compound & space group & system & theory & remark & result \\
\hline
amorphous HfO₂ with a surface OH density of 6.7 nm⁻² & - & F atom (bonded to Ti; accepting an H bond from O; one of 3 alike) of intact adsorbed TiF4, coverage 0.84 × 10¹⁴ cm⁻² & r2SCAN ΔSCF on r2SCAN+rVV10 geometries & its lab check passed, but had no case like this; one small patch, and a learned potential made the glass; partly dissociated, with a bond stretched by over 18%; a bond of the surface opens & F 1s BE (vs. E_vac of the adsorbate-free surface, one-point calibration to experiment) 689.46 eV \\
rock-salt MgO & - & platinum replacing magnesium (Pt_Mg), N↑ − N↓ equivalent to 1 μB at q = +1 and 2 μB at q = 0 & DD-r2SCAN & - & ΔQ (+1/0) 1.67 amu^½ Å; largest atomic displacement between the +1 and 0 charge states 0.17 Å \\
added Li atom in a-Cu₅₀Zr₅₀ & - & initial guess: largest voids, structure relaxed, mean across sites & RPBE on r2SCAN geometries & the same calculation in r2SCAN missed its lab check; a learned potential made the glass; single hops understate the barrier to diffusion & lowest single-hop migration barrier 0.57 eV \\
tetragonal ordered Mg₀.₅Zn₀.₅Se & P4̄m2 & silicon replacing magnesium (Si_Mg), ordered alloy, at the chemical-potential limit that minimizes the defect formation energy, μ_Si = 0 eV and μ_Mg = -2.1 eV referenced to the elements & r2SCAN+rVV10 with HSE06 band edges & not checked against measurements & formation energy E_f of the defect with charge +2 for a Fermi level at the top of the valence band -1.86 eV; formation energy E_f of the defect with charge +1 for a Fermi level at the top of the valence band 0.15 eV; formation energy E_f of the defect with charge 0 for a Fermi level at the top of the valence band 2.08 eV; formation energy E_f of the defect with charge -1 for a Fermi level at the top of the valence band 5.32 eV; formation energy E_f of the defect with charge -2 for a Fermi level at the top of the valence band 8.77 eV; ΔHf (EF = E_VBM + Eg/2) 1.09 eV \\